{"compound": "ZrO2", "space_group": "P42/nmc", "system": "(100) surface, 3.6 Å film", "method": "DFT (PBE)", "calculated smallest valence-to-conduction band gap at the same k-point [eV]": 3.695, "observed": "ZrO2 (tetragonal, P42/nmc): smallest direct gap = 5.87 eV (film, nanostructure, 5 nm layers in Al2O3 nanolaminate, Al2O3 absorption subtracted, optical transmission and reflection)"}
{"compound": "InGaN2", "space_group": "P3m1", "system": "neutral N vacancy (next to 3 Ga and 1 In), 36-atom cell, from the pure elements", "method": "PET-MAD-S 1.6 (machine-learned potential)", "defect formation energy [eV]": 2.1}
{"compound": "Ga₄TeSe₃", "space_group": "P3m1, no. 156", "system": "As substituting for Se (site 1 of 3), (0001)-oriented, in-plane biaxial strain of +2.4%, 1 of 12 sites doped", "method": "PBE+D3(BJ)", "remark": "doubtful: the moment doesn't fit the electron count, so bands are partly filled on this k-mesh", "total magnetization of the cell [μ_B]": 0.552, "maximum atom-resolved spin moment [μ_B]": 0.040}
{"compound": "ScSbSe₂Te", "space_group": "R3m, no. 160", "method": "MACE-MPA-0+D3(BJ) (machine-learned potential)", "G_Hill [GPa]": 20.75, "isotropic Young's modulus in the Voigt–Reuss–Hill (VRH) scheme [GPa]": 51.64, "stiffness matrix element C11 [GPa]": 70.29, "stiffness matrix element C12 [GPa]": 15.46, "stiffness matrix element C13 [GPa]": 16.46, "stiffness matrix element C33 [GPa]": 65.87}